DFT results

compound & system & functional & remark & shortest lattice parameter of the pseudocubic cell [angstrom] & median of the three pseudocubic lattice parameters [angstrom] & largest of the three pseudocubic cell lengths [angstrom] \\
\hline
(Al,Nb)-codoped HfO$_2$ in the non-polar Pbcn phase, with Al on 6.25% and Nb on 6.25% of cation sites & stress-free, Hf$_{28}$Al$_2$Nb$_2$O$_{64}$ SQS supercell, one configuration & r2SCAN & not checked against measurements & 4.870 & 5.178 & 5.701 \\
antipolar orthorhombic (Pbca) HfO2 with Al on 12.5% of the cation sites and compensating vacancies on 3.12% of the O sites, with the dopants filling adjacent cation planes in turn, normal to the polar phase's c axis & unstrained Hf$_{28}$Al$_4$O$_{62}$ supercell & LDA & not checked against measurements & 4.918 & 4.957 & 5.127 \\
Hf$_{0.5}$Zr$_{0.5}$O$_2$ with the monoclinic P21/c structure, Zn acceptors on 3.12% of the cation sublattice, O-site vacancies (1.56%) providing charge compensation & epitaxially strained to the (111) plane of the polar phase at -2% biaxial strain, in its own lowest-energy orientation, single Zr$_{16}$Hf$_{15}$ZnO$_{63}$ SQS & PBEsol & not checked against measurements; the monoclinic phase is strongly distorted & 5.039 & 5.148 & 5.338 \\
P21/c Hf$_{0.5}$Zr$_{0.5}$O$_2$ co-doped with 6.25% La on the cation sublattice and 3.12% F on the anion sublattice & stress-free, Hf$_{15}$Zr$_{15}$La$_2$O$_{62}$F$_2$ SQS supercell, one configuration & HSE06 & not checked against measurements & 5.195 & 5.209 & 5.363 \\